1. Sr2AuAs in R-3m: r2SCAN+rVV10 shifted to the HSE06 gap calculated optical absorption onset relative to Eg 0.47 eV, direct optical absorption onset E_onset at 10 μm⁻¹ 1.62 eV, direct contribution to the absorption coefficient at 589 nm 21 per μm, photovoltaic efficiency limit of a 0.5 μm film from direct optical transitions 10.6 %
2. NiSnF6·6H2O in R-3: r2SCAN+U+rVV10 2p orbital population per O atom (occupied states) 5.1, O 2p-band center vs. VBM (occupied states) -3.83 eV, 1s orbital population per H atom (occupied states) 0.3, H 1s-band center vs. VBM (occupied states) -7.00 eV, 2p orbital population per F atom (occupied states) 5.6, F 2p-band center vs. VBM (occupied states) -3.47 eV